Calculated properties

Task: estimate the Boltzmann equation in the hybrid HSE06 result for NaGaSnP2 (P63mc) (temperature: 300).
Answer: average lattice thermal conductivity at room temperature from the Boltzmann transport equation (HSE06) 4.42 W/m-K, κ_L along the lowest-κ_L direction (HSE06, 300 K) 1.27 W/m-K, κ_lat anisotropy (most conductive over least conductive direction) at room temperature in HSE06 4.7, mean relative phonon linewidth at room temperature (HSE06) 1.8 % and proportion of lattice thermal conductivity due to interband phonon tunnelling at room temperature (Boltzmann transport, HSE06) 1.76 %

In the lab, La4Sb3 (anti-Th3P4 type, I-43d) shows a superconducting temperature of 0.25 K.
Q: What does isotropic Eliashberg theory in r²SCAN give for tetragonal La4Sb3 (#139)?
A: The isotropic Eliashberg T_c (r2SCAN) is 4.6 K.

Task: estimate the r2SCAN result for the (100) surface of tetragonal In2PN (#122).
Answer: surface energy 1.05 J/m2

Q: What does HSE06 give for tetragonal GaN3 (#140)?
A: The E_f is 0.65 eV/atom.

Q: What does r2SCAN give for orthorhombic Cr3SiB4 (#47)?
A: The bulk elastic modulus is 273 GPa.

Q: What does r2SCAN give for tetragonal AlGaTl2Te4 (#121)?
A: The density is 6.61 g/cm^3, the formation energy ΔE_cp relative to the most competing phases is 1 meV/atom and the E_coh per atom is 2.97 eV/atom.

Q: What does an independent-particle absorption spectrum (r²SCAN+U, shifted to HSE06's gap) give for tetragonal MoNbO4 (#113) (gap: HSE06, wavelength: 633, thickness: 200)?
A: The calculated absorption onset relative to the band gap is 0.04 eV, the optical constant n at 633 nm is 2.81 and the Δn(633 nm) is 0.524.

Task: estimate the PBEsol result for tetragonal SnHf7O16 (#119).
Answer: low-frequency dielectric constant 49.3

Task: estimate the r²SCAN+rVV10 result for K18Pr16Se3S32 (P2).
Answer: G 26 GPa and modulus of elasticity 65 GPa

Q: What does r²SCAN, intrinsic part, bands filled at 300 K give for tetragonal GaIrGe (#99)?
A: The σ_SH (r2SCAN) is 716 ħ/e S/cm and the unconventional spin Hall conductivity (r²SCAN, spin polarisation along the spin flow) is 18 ħ/e S/cm.

Task: estimate the r2SCAN result for tetragonal AgSb2As (#99).
Answer: E_f 0.13 eV/atom

Q: What does r²SCAN+U give for tetragonal WRh2O6 (#136)?
A: The E_f is -1.53 eV/atom.